DFT results

r2SCAN meta-GGA run on rhombohedral Sr3CoIrO6 in R-3c, No. 167 finished: volume = 13 Å³ per atom
r2SCAN+U run on Li4Cr5Ti3O16 in Cm finished: density = 4.13 g/cm³, energy above competing phases = 31 meV/atom
r2SCAN with independent particles and HSE06's gap, where absorption reaches 1 per μm run on monoclinic RbLaW2O8 in C2/m, No. 12 finished: photon energy at which absorption reaches 1 per μm = 5.34 eV
HSE06 hybrid DFT run on Bi2ScSe4Cl in C2/m finished: calculated least direct gap = 2.37 eV
r2SCAN meta-GGA run on cubic Co2VAl in Fm-3m, No. 225, temperature: 300 (remark: without scattering by electrons or spins; metallic, and in good metals electrons carry most of the heat; the lattice part leaves out scattering by electrons, so may be too high) finished: lattice thermal conductivity in its best direction at 300 K by the Boltzmann equation in r2SCAN = 40.53 W/(m K), mean lattice thermal conductivity with one isotope of each element at 300 K by the Boltzmann equation in r2SCAN = 40.54 W/(m K), lattice thermal conductivity along a at 300 K by the Boltzmann equation in r2SCAN = 40.53 W/(m K), lattice thermal conductivity along b at 300 K by the Boltzmann equation in r2SCAN = 40.53 W/(m K), lattice thermal conductivity along c at 300 K by the Boltzmann equation in r2SCAN = 40.53 W/(m K)
Boltzmann transport with scattering in proportion to the density of states (r2SCAN's bands fitted to HSE06's, with spin-orbit coupling) run on LaGaSe2 in Pm, temperature: 600, bands: hse06, doping: 19 finished: Seebeck coefficient with 10¹⁹ electrons per cm³ at 600 K, with scattering in proportion to the density of states = -298 μV/K, Seebeck coefficient with 10¹⁹ holes per cm³ at 600 K, with scattering in proportion to the density of states = 219 μV/K
r2SCAN, harmonic run on orthorhombic La4As3Se in Cmmm, No. 65, element: Se finished: root-mean-square displacement of Se along one axis at 298 K by r2SCAN = 0.087 Å
r2SCAN meta-GGA run on trigonal Fe5Ge in P-3m1, No. 164 finished: volume = 12 Å³ per atom
Boltzmann transport at a constant relaxation time (r2SCAN's bands fitted to HSE06's, with spin-orbit coupling) run on BaGe2O5 in Cmce, temperature: 600, bands: hse06, doping: 19 finished: Seebeck coefficient with 10¹⁹ holes per cm³ at 600 K from the bands alone = 535 μV/K, conductivity mass with 10¹⁹ holes per cm³ at 600 K = 3.18 mₑ, complexity factor with 10¹⁹ holes per cm³ at 600 K = 1.0, peak power factor with holes at 600 K for 10 fs = 17.2 μW/(cm K²), peak power factor with holes at 600 K for 10 fs along the best axis = 40.0 μW/(cm K²), ratio of the best axis's peak power factor with holes at 600 K to the worst axis's at that doping = 209.7
r2SCAN meta-GGA run on hexagonal ScCuIn in P63/mmc, No. 194 finished: formation energy = -0.4 eV per atom
r2SCAN, harmonic run on rock salt TaC finished: lowest optical phonon at Γ (negative if imaginary) by r2SCAN = 541 cm⁻¹, highest phonon at Γ without the LO shift by r2SCAN = 541 cm⁻¹, lowest phonon among the waves that double the cell (negative if imaginary) by r2SCAN = 75 cm⁻¹, most imaginary phonon (negative, or 0 if there is none) by r2SCAN = 0 cm⁻¹, top of the phonon spectrum by r2SCAN = 676 cm⁻¹, mean phonon frequency by r2SCAN = 370 cm⁻¹
r2SCAN+U+rVV10 run on YMoO3 in Pnma finished: shear modulus = 73 GPa, Young's modulus = 194 GPa
HSE06 hybrid DFT run on orthorhombic Sr2Sc2O5 in Ima2, No. 46 finished: calculated least direct gap = 4.75 eV, density = 4.29 g/cm³, energy above competing phases = 23 meV/atom
HSE06 hybrid DFT run on monoclinic SbSe2 in C2/m, No. 12 finished: volume = 30 Å³ per atom
isotropic Eliashberg theory in r2SCAN run on Ti8C3N4 in C2/m finished: superconducting temperature by isotropic Eliashberg theory = 0.0 K
HSE06 hybrid DFT run on triclinic CuV2O6 in P-1, No. 2 finished: calculated band gap = 3.5 eV
r2SCAN meta-GGA run on rhombohedral LaCuO3 finished: bulk modulus = 175 GPa
r2SCAN meta-GGA run on tetragonal HfNi2B2 in I4/mmm, No. 139 finished: bulk modulus = 254 GPa
r2SCAN+U run on majindeite (Mg2Mo3O8), (10-13)-oriented surface (remark: may be polar) finished: surface energy = 1.4 J/m²
r2SCAN+rVV10 run on Sr2CeO4 in Pbam, (101) surface finished: surface energy = 1.1 J/m²
r2SCAN meta-GGA run on tetragonal Fe4Al3Si(103) in P4/mmm, No. 123 finished: surface energy = 1.8 J/m²
r2SCAN meta-GGA run on tetragonal CaPt2Zn4 in P42/mnm, No. 136 finished: shear modulus = 29 GPa, Young's modulus = 79 GPa
r2SCAN meta-GGA run on hexagonal ZrAgZn in P63/mmc, No. 194 finished: volume = 18 Å³ per atom
a learned potential, quasi-harmonic to first order, on a structure that the potential relaxed and DFT didn't run on tetragonal Cu2AlBS4 in I-4, No. 82 finished: mean linear thermal expansion at 300 K by a learned potential = 8.2 10⁻⁶/K, mean linear thermal expansion from 300 to 1000 K by a learned potential = 9.5 10⁻⁶/K, mean Grüneisen parameter at 300 K by a learned potential = 1.19, thermal pressure coefficient at 300 K by a learned potential = 2.48 MPa/K, thermal expansion along a at 300 K by a learned potential = 12.8 10⁻⁶/K, thermal expansion along b at 300 K by a learned potential = 12.8 10⁻⁶/K
DD-r2SCANH run on monoclinic Sc2SiO5 in C2/c, No. 15 finished: excess of the least direct gap over the band gap by DD-r2SCANH = 0.11 eV
r2SCAN meta-GGA run on tetragonal Sr3YIr8 in P-4m2, No. 115 finished: bulk modulus = 167 GPa
r2SCAN meta-GGA run on orthorhombic Pt3Si2 in Cmcm, No. 63 finished: formation energy = -0.7 eV per atom
Meep, on r2SCAN with the gap of HSE06 run on monoclinic GaRuO4 in P21/c, No. 14 finished: wire-grid extinction ratio at 248 nm = 14.9 dB, wire-grid transmittance at 248 nm = 48 %
r2SCAN meta-GGA run on Sr5Bi3O in I4/mcm finished: largest atomic moment = 0.21 μB, magnetisation = 0.00 T, lead of parallel spins over the best other order = -7 meV per magnetic atom
r2SCAN+U run on orthorhombic YMnO3 in Pnma, No. 62 finished: density = 5.60 g/cm³, energy above competing phases = 7 meV/atom [measured: YMnO3 (hexagonal, P63cm): density 5.14 g/cm³ (single crystal)]
phonons alone in r2SCAN, at 300 K run on orthorhombic Pr3Mg4Tl4 in Immm, No. 71 finished: mean free path of electrons at 300 K in r2SCAN = 9.5 nm
Boltzmann equation in r2SCAN+U, with V's mass set to 16 run on VB2O4 in C2/c, temperature: 300, mass of: V, mass: 16.0 (remark: without scattering by spins) finished: lattice thermal conductivity along b at 300 K by the Boltzmann equation in r2SCAN+U, with one element's mass changed = 49.40 W/(m K), lattice thermal conductivity along c at 300 K by the Boltzmann equation in r2SCAN+U, with one element's mass changed = 78.01 W/(m K)